compound, case, functional, remark, result
reaction [Cd(H2O)7]²⁺ + C2H2N3⁻ ⇌ [Cd(C2H2N3)(H2O)5]⁺ + 2 H2O in aqueous solution, "ligand, in any protonation state: 1,2,4-triazole", r2SCAN-D4/SMD//B3LYP-D4 with 12 explicit outer waters, the same calculation in ωB97M-V/SMD missed its lab check; the method's mean absolute error on like measurements is 1.9 log units, decadic logarithm of the complexation constant at 25 °C 6.3
aqueous-phase substitution reaction [Au(CH4N2S)(H2O)]⁺ + CH4N2S → [Au(CH4N2S)2]⁺ + H2O, "ligand, in any protonation state: thiourea", LC-ωPBE-D3(BJ)/SMD//B3LYP-D4 with no outer waters, the same calculation in ωB97M-V/SMD missed its lab check; the method's mean absolute error on like measurements is 8.8 log units, decadic logarithm of the complexation constant at 25 °C 14.5
[Ga(H2O)6]³⁺(aq) + C5HF6O2⁻(aq) ⇌ [Ga(C5HF6O2)(H2O)4]²⁺(aq) + 2 H2O, "ligand, in any protonation state: hexafluoroacetylacetonate", ωB97M-V/SMD//B3LYP-D4 with 12 explicit outer waters, this method missed its lab check; the method's mean absolute error on like measurements is 1.8 log units, decadic logarithm of the complexation constant at 25 °C 0.8; ΔrG° at 25 °C -4.5 kJ mol⁻¹
conversion of aqueous [Mn(H2O)6]²⁺ to [Mn(H3SiO4)(H2O)5]⁺ by uptake of H3SiO4⁻ and loss of H2O, "ligand, in any protonation state: silicate", PBE0-D3(BJ)/SMD//B3LYP-D4 with 12 explicit outer waters, the same calculation in ωB97M-V/SMD missed its lab check; the method's mean absolute error on like measurements is 2.2 log units, decadic logarithm of the complexation constant at 25 °C 1.7
the aqueous equilibrium [Ag(H2O)4]⁺ + C3H4N2 ⇌ [Ag(C3H4N2)(H2O)2]⁺ + 2 H2O, "ligand, in any protonation state: pyrazole", PBE0-D3(BJ)/SMD//B3LYP-D4 with 12 explicit outer waters, the same calculation in ωB97M-V/SMD missed its lab check; the method's mean absolute error on like measurements is 2.2 log units, decadic logarithm of the complexation constant at 25 °C 3.8
the aqueous equilibrium [Ru(NO3)2(H2O)4]⁺ + NO3⁻ ⇌ [Ru(NO3)3(H2O)3] + H2O, "ligand, in any protonation state: nitrate", r2SCAN-D4/SMD//B3LYP-D4 with 12 explicit outer waters, the same calculation in ωB97M-V/SMD missed its lab check; the method's mean absolute error on like measurements is 1.9 log units, decadic logarithm of the complexation constant at 25 °C 4.0
reaction [Zn(H2O)6]²⁺ + HPO4²⁻ ⇌ [Zn(HPO4)(H2O)5] + H2O in aqueous solution, "ligand, in any protonation state: phosphate", PBE0-D3(BJ)/SMD//B3LYP-D4 with 12 explicit outer waters, the same calculation in ωB97M-V/SMD missed its lab check; the method's mean absolute error on like measurements is 2.2 log units, decadic logarithm of the complexation constant at 25 °C 6.0
reaction [Ga(H2O)6]³⁺ + C4H5NO4²⁻ ⇌ [Ga(C4H5NO4)(H2O)3]⁺ + 3 H2O in aqueous solution, "ligand, in any protonation state: iminodiacetate", ωB97M-V/C-PCM//B3LYP-D4 with no outer waters, the same calculation in ωB97M-V/SMD missed its lab check, decadic logarithm of the complexation constant at 25 °C 49.0
the aqueous equilibrium [Mn(H2O)6]²⁺ + C2H6O7P2²⁻ ⇌ [Mn(C2H6O7P2)(H2O)4] + 2 H2O, "ligand, in any protonation state: 1-hydroxyethane-1,1-diphosphonate", PBE0-D3(BJ)/SMD//B3LYP-D4 with 12 explicit outer waters, the same calculation in ωB97M-V/SMD missed its lab check; the method's mean absolute error on like measurements is 2.2 log units, decadic logarithm of the complexation constant at 25 °C 7.3
formation of the neutral complex [Zn(C2H2O2S)(H2O)4] from [Zn(H2O)6]²⁺ and C2H2O2S²⁻ with release of 2 H2O in aqueous solution, "ligand, in any protonation state: thioglycolate", LC-ωPBE-D3(BJ)/SMD//B3LYP-D4 with no outer waters, the same calculation in ωB97M-V/SMD missed its lab check; the method's mean absolute error on like measurements is 8.8 log units, decadic logarithm of the complexation constant at 25 °C 24.6
aqueous complexation reaction Au(H2O)2⁺ + C3H3N2⁻ = Au(C3H4N2)(OH)⁰ + H2O, "ligand, in any protonation state: pyrazole", PBE0-D3(BJ)/SMD//B3LYP-D4 with no outer waters, the same calculation in ωB97M-V/SMD missed its lab check; the method's mean absolute error on like measurements is 8.8 log units, decadic logarithm of the complexation constant at 25 °C 29.6
stepwise complex formation equilibrium [MoCl5(H2O)] + Cl⁻ ⇌ [MoCl6]⁻ + H2O in aqueous medium, -, ωB97M-V/SMD//B3LYP-D4 with no outer waters, this method missed its lab check; the method's mean absolute error on like measurements is 8.1 log units, decadic logarithm of the complexation constant at 25 °C 10.4; ΔrG° at 25 °C -59.6 kJ mol⁻¹
the aqueous equilibrium [MnF2(H2O)4]⁺ + F⁻ ⇌ [MnF3(H2O)3] + H2O, -, PBE0-D3(BJ)/SMD//B3LYP-D4 with 12 explicit outer waters, the same calculation in ωB97M-V/SMD missed its lab check; the method's mean absolute error on like measurements is 2.2 log units, decadic logarithm of the complexation constant at 25 °C 2.4
reaction [Cd(H2O)7]²⁺ + C5H7O2⁻ ⇌ [Cd(C5H7O2)(H2O)5]⁺ + 2 H2O in aqueous solution, "ligand, in any protonation state: acetylacetonate", LC-ωPBE-D3(BJ)/SMD//B3LYP-D4 with no outer waters, the same calculation in ωB97M-V/SMD missed its lab check; the method's mean absolute error on like measurements is 8.8 log units, decadic logarithm of the complexation constant at 25 °C 9.8
reaction [Sn(H2O)5]²⁺ + CH2N5⁻ ⇌ [Sn(CH3N5)(OH)(H2O)2]⁺ + 2 H2O in aqueous solution, "ligand, in any protonation state: 5-aminotetrazolate", DLPNO-CCSD(T)/CBS//B3LYP-D4 plus ωB97M-V/SMD solvation with no outer waters, the same calculation in ωB97M-V/SMD missed its lab check; the method's mean absolute error on like measurements is 9.5 log units, decadic logarithm of the complexation constant at 25 °C 11.4
the aqueous equilibrium [Fe(H2O)6]³⁺ + C4H5NO4²⁻ ⇌ [Fe(C4H5NO4)(H2O)3]⁺ + 3 H2O, "ligand, in any protonation state: iminodiacetate", PBE0-D3(BJ)/SMD//B3LYP-D4 with 12 explicit outer waters, the same calculation in ωB97M-V/SMD missed its lab check; the method's mean absolute error on like measurements is 2.2 log units; a structure keeps a stray imaginary mode, decadic logarithm of the complexation constant at 25 °C 19.6